DFT results

With r2SCAN+rVV10, we obtain for ZnSrOSe (P6_3mc, #186) an energy of formation of -2.02 eV/atom.

With r2SCAN+rVV10, we obtain for GeI3Br4 (Amm2) an energy of formation of -0.38 eV/atom.

With r2SCAN meta-GGA, we obtain for Ga24Zn23MgO24N24 (Cm, #8) an energy of formation of -1.10 eV/atom.

Calculations on Ta4InBi3O16 (P2, #3) with HSE06 hybrid DFT yield an energy of formation of -2.25 eV/atom.